Mn4Al3As3TeSe3 (space group Pmn21, No. 31) by r2SCAN+U -> crystal density 4.19 g/cc
PtAuTe4 (space group P-3m1, No. 164) by r2SCAN+D4 -> volume 25.4 Å3/atom
Sc6O4Se5 (space group C2/m, No. 12) by HSE06 -> calculated lowest direct bandgap 2.28 eV
Na4CaBi2 (space group P21/m) by r²SCAN -> calculated EP at the smallest direct gap 3.85 eV
Cs2Ag2Cu2TaVTe8 (space group P21, No. 4) by r2SCAN+rVV10 -> crystal density 5.91 g/cc, energy relative to competing phases 28 meV per atom, cohesive energy per atom 3.61 eV/atom
Zr3Zn (space group Pm-3n, No. 223) by r²SCAN -> volume 20.6 Å3/atom
MnFe6Co2 (space group C2/m, No. 12), (11-1) slab by r²SCAN -> surface energy γ 2.52 J m⁻²
Sc3Ir4Al (space group P4/mmm) by GGA-PBEsol -> bulk modulus B0 198 GPa
Sb2Br5Cl (space group P1, No. 1), (100) slab by r2SCAN+rVV10 -> surface energy γ 0.13 J m⁻²
PbCuScS3 (space group Cmcm, No. 63) by r²SCAN -> volume 19.9 Å3/atom
La2AlI3 (space group P-3m1) by GGA-PBEsol -> E_f -1.19 eV/atom
CoPt3 (space group Pm-3m) by r²SCAN -> bulk modulus B0 244 GPa